* bare m-HfO2(-111) surface, surface Hf atom (bonded to 6 O, and to N of the adsorbate; 0.9 Å below the adsorbate-free surface's top heavy atom; one of 2 alike) beside the adsorbed product of the step SiH(NMe2)3 → SiH(NMe2)2* + NMe2*, surface coverage 0.76 nm⁻²: HSE06 ΔSCF on r²SCAN+rVV10 geometries (remark: its lab check passed, but had no case like this; the product may have lower forms; less sure for a transition metal in a compound) core-level Hf 4f7/2 binding-energy shift (relative to the substrate's own line) 0.26 eV